the reaction Ir(EtCp)(CO)2* → Ir(CO)2* + (EtCp)* on Ir(111) was studied in RPBE//rev-vdW-DF2 (remark: this method puts whole depositions too far uphill), where its reaction energy at infinite separation of the adsorbed species equals -0.48 eV.

the reaction CH3CC* → CH2CC* + H* on Ru(10-15) was studied in r2SCAN+rVV10//rev-vdW-DF2 (remark: not checked against measurements), where its reaction energy at infinite separation of the adsorbed species equals -0.33 eV.

Within rev-vdW-DF2, the decomposition of surface-bound CH$_{2}$CH to surface-bound CH$_{2}$ and CH on silicon-terminated tetragonal MoSi$_{2}$(112) (remark: not checked against measurements; the surface itself rearranges) is found to have a reaction energy at infinite separation of the adsorbed species of -0.35 eV.

the reaction SiN(CH3)2* → N(CH3)2* + Si* on Mo(110) was studied in rev-vdW-DF2 (remark: not checked against measurements), where its reaction energy at infinite separation of the adsorbed species equals -0.35 eV.

Within RPBE//rev-vdW-DF2, the surface reaction Co(CH$_{2}$CHCH$_{2}$)* + O* = Co* + CH$_{2}$CHCH$_{2}$O* on the (0001) facet of Co (remark: this method puts whole depositions too far uphill) is found to have a reaction energy at infinite separation of the adsorbed species of 0.65 eV.

The reaction [C4H9O3P]H* + Hf(NEtMe)4 → [C4H9O3P]Hf(NEtMe)3* + HNEtMe (Hf(NEtMe)4 = tetrakis(ethylmethylamido)hafnium) at a full inhibitor layer of butylphosphonic acid (bound by BuPO3H2 + OH* → PC4H10O3* + H2O; 3.4 per nm²), less one molecule per cell, on amorphous SiO2 with 4.1 OH per nm² (1.45 nm² cell) was studied in ωB97M-V//r2SCAN+rVV10 (remark: not checked against measurements; a chelated product may be lower; one patch of a glass that a learned potential made; the slab has a lower form), where its energy of the adsorbed products relative to the separated reactants equals -3.12 eV and its overall reaction energy, separated reactants to separated products equals -2.33 eV.

Within RPBE//rev-vdW-DF2, the bond scission of adsorbed WO$_{2}$F$_{2}$ that gives WO$_{2}$F* and F* on tungsten (110) (remark: this method puts whole depositions too far uphill) is found to have a reaction energy at infinite separation of the adsorbed species of -0.16 eV.

*CH$_{3}$CH$_{2}$C → *CH$_{3}$CHC + *H on Al$_{3}$Ta(110) (Al-terminated) was studied in r2SCAN+rVV10//rev-vdW-DF2 (remark: not checked against measurements), where its reaction energy at infinite separation of the adsorbed species equals 0.44 eV.